Within r2SCAN-D4/SMD//B3LYP-D4, the aqueous oxidation of the Si-Si bond of SiH(SiH3)2-SiH3 (a cluster model of silicon) by H2O2 with F⁻ (3 further explicit waters, etchant at 1 mol/L, its parts already together, multistep oxidation) (remark: this method missed its lab check; the change with temperature is unreliable) is found to have a log10(k$_{Eyring}$/s⁻¹) per bond at 80 °C with 1 mol/L pre-associated etchant of 1.9.
Within rev-vdW-DF2//r2SCAN+rVV10, the reaction H2O(g) → OH* + H* (dissociative adsorption; OH goes to the In atom and H to the P atom) at the two atoms of one dimer (bare In and bare P) on pristine mixed-dimer-terminated InP(001)-2×4 (periodic surface cell, 2.77 nm²) (remark: not checked against measurements) is found to have an adsorption energy before reaction (negative if bound) of -0.51 eV and an E$_{rxn}$ (product vs. separated reactants) of -0.34 eV.
the surface reaction Si$_{2}$H$_{6}$_ads → SiH$_{3}$SiH$_{2}$_ads + H_ads on Mo(110) with 5.3 × 10¹⁴ cm⁻² of preadsorbed Cl (cell cross-section 1.12 nm^2) was studied in harmonic transition-state theory on optB88-vdW//rev-vdW-DF2 (remark: the same calculation in rev-vdW-DF2 missed its lab check on clean surfaces' barriers; the layer rearranges into a higher form than its reference, and a lower one may exist; an adsorbate has partly split; an adsorbed state may be short-lived), where its log₁₀(k_−1/s⁻¹), reverse step, per site with θ = 1 for each reacting adsorbate, T = 300 °C equals 13.1.
Within rev-vdW-DF2, adsorbed SiH$_{2}$OH on Ru(10$\bar{1}$5) (remark: a bond is so stretched that an adsorbate may be little more than its pieces; some starts fell apart, so it may be short-lived) is found to have a minimum adsorbate–surface Si–Ru distance of 2.34 angstrom, a minimum adsorbate–surface H–Ru distance of 1.67 angstrom, an adsorbate O–H bond length of 0.97 angstrom, an adsorbate O–Si bond length of 1.65 angstrom and an adsorbate Si–H bond length of 1.81 angstrom.
Within detailed balance with unit sticking on rev-vdW-DF2, adsorbed MoOI on silicon-terminated MoSi$_{2}$(10$\bar{1}$1) (hexagonal polymorph) (remark: this method missed its lab check on binding energies) is found to have a log10 of the desorption rate constant in s⁻¹ at 200 °C of -40.6, a log10 of the desorption rate constant in s⁻¹ at 300 °C of -30.2 and a log10 of the desorption rate constant in s⁻¹ at 400 °C of -22.9.
Within HSE06 (relaxed in HSE06), interstitial F in amorphous In-Zn oxide (In:Zn = 2:1) (at a site where it rests at charge -1 as a fluoride ion, with F bonded to Zn at 2.01 Å, Zn at 2.08 Å, Zn at 2.29 Å, Fermi level at the conduction band minimum, against ½F2) (remark: a learned potential made the glass; not checked against measurements; one site in one model) is found to have a ΔE$_{f}$ (charge -1) of -2.72 eV.
The reaction RuO2(OH)(μ-O)* + H2 → (RuO2(OH)(μ-O)·H2)* (with its H-H bond parted) on methylated amorphous SiO2 (a model of SiOCH), with 2.8 Si-CH3 and 1.4 OH per nm², carrying the product of C-H* + RuO4 → C-(RuO4·H)* (1.45 nm² cell) was studied in r2SCAN+rVV10 (remark: not checked against measurements; one patch of a glass that a learned potential made; the slab may have a lower form), where its ΔE, separated reactants → adsorbed products, annealed surface equals -1.77 eV.
Within ωB97M-V//ωB97X-D3(BJ), the gas-phase dissociative electron attachment e⁻ + SiH2(NMe2) → SiH2⁻ + NMe2 (remark: not checked against measurements) is found to have a 0 K thermochemical threshold energy of 1.88 eV.